First-principles data

Task: estimate the r2SCAN result for Ir2Zn3Ga (C2/c).
Answer: width of the energy range where the principal components of Re ε differ in sign 0.00 eV and average interband ε₂ between 800 and 2500 nm 32

Q: What does r2SCAN give for Ca2Pt4AuGa3 (P-4m2)?
A: The density of states at the Fermi level is 0.36 per eV per atom.

Q: What does r²SCAN+rVV10 give for C2H9GaN2 (Cc)?
A: The electron effective mass me* at 6° from c is 1.0 m_e, the me* at 6° from the (100) plane normal is 2.3 m_e and the conduction-band effective mass along b is 8.0 m_e.

Task: estimate the r2SCAN result for orthorhombic BaSrGaSi (Amm2).
Answer: ε″ (interband, 3 eV) 12 and ε″ (interband, 5 eV) 5.8

Task: estimate the r2SCAN result for tetragonal TiTaMnRh (P4mm).
Answer: N(EF) with SOC 0.76 per eV per atom and atomisation energy per atom including spin-orbit effects 5.58 eV/atom

Q: What does r²SCAN+rVV10 give for rhombohedral RbPaCl6 (R-3m)?
A: The energy separation ΔE to the next valence band is 0.52 eV.

Task: estimate the r2SCAN result for Ca2IrCu2 (C2/c).
Answer: N(EF) with SOC 0.42 per eV per atom and atomisation energy per atom including spin-orbit effects 3.88 eV/atom

Q: What does r2SCAN give for Nb3W5 (Im-3m)?
A: The bare Drude plasma energy is 7.58 eV, the lowest plasmon frequency is 14.88 eV, the localised surface plasmon Q factor (−ε1/ε2) for 633 nm light is 0.23, the percentage of solar radiation absorbed by an opaque slab is 35 %, the daylight transmission at 10 nm thickness is 21 % and the average interband ε₂ between 800 and 2500 nm is 30.

Q: What does r²SCAN+rVV10 give for tetragonal Sr4SbTe2Br (I4/mmm)?
A: The volume is 36.4 Å³ per atom.

Task: estimate the r2SCAN result for monoclinic Na3SnSi3O9F (C2/m).
Answer: formation enthalpy -2.68 eV/atom

Task: estimate the r²SCAN+rVV10 result for monoclinic K2TcI2Br4 (C2/m).
Answer: splitting between the top valence band and the next same-spin band 0.00 eV

Q: What does r2SCAN give for Mo6Fe3NiN2 (P21)?
A: The electron occupation of the 2p subshell per nitrogen atom is 4.0 and the band center ε_2p − EF of occupied N states is -6.59 eV.

Task: estimate the r²SCAN+U result for trigonal Cs3NaPu2Br9 (P-3m1).
Answer: principal EFG component Vzz at the Na site -0.05 ×10²¹ V/m², asymmetry parameter of the electric field gradient at Na 0.87, magnitude of e²qQ/h at the Na site 0.132 MHz and highest-frequency Na NQR line 0.074 MHz

Task: estimate the r2SCAN result for cubic HgPaF6 (Fm-3m).
Answer: conduction-band effective mass 34.00 m_e

Task: estimate the HSE06 result for monoclinic FrAlP2S7 (C2).
Answer: computed bandgap 3.69 eV

Task: estimate the r2SCAN result for monoclinic YSc5 (Cm).
Answer: formation enthalpy 0.03 eV/atom

Task: estimate the r²SCAN+rVV10 result for MgGaAlTe3Se (P1).
Answer: electron occupation of the 5p subshell per tellurium atom 4.5, Te 5p-band center vs. VBM (occupied states) -1.85 eV, electron occupation of the 4p subshell per selenium atom 4.7 and Se 4p-band center vs. VBM (occupied states) -2.48 eV

Q: What does r2SCAN give for tetragonal HfMnRh4Zn2 (P4/mmm)?
A: The largest on-site spin moment (sphere-integrated) is 3.86 μB.

Q: What does r2SCAN give for Hf3Pd2Zn (P4mm)?
A: The formation enthalpy is -0.51 eV/atom.

Task: estimate the r2SCAN result for hexagonal YAu2Al3 (P6/mmm).
Answer: Y-4d N(EF) per eV per Y atom 0.48, Au-5d N(EF) per eV per Au atom 0.055 and Al-3p N(EF) per eV per Al atom 0.18

Task: estimate the r²SCAN shifted to the HSE06 gap result for Ba2(O2)F2 (C2/m).
Answer: n at 589 nm along the indicatrix axis 36° from the crystallographic c axis 1.65, index of refraction along b at a wavelength of 589 nm 1.66 and real part of the refractive index at 589 nm with the electric field 30° off the a axis 1.73

Q: What does r2SCAN give for tetragonal Li2MgTiO4 (I-4m2)?
A: The volume is 8.9 Å³ per atom.

Task: estimate the r²SCAN+rVV10 result for Ba2CaSb2 (Ibam).
Answer: E_above_hull 30 meV atom⁻¹, atomisation energy per atom 3.71 eV/atom, mass per unit volume 4.46 g cm⁻³ and energy of formation including the spin-orbit interaction -1.262 eV/atom

Task: estimate the r2SCAN result for tetragonal CoFeAlSe4 (P4122).
Answer: splitting between the top valence band and the next same-spin band 0.00 eV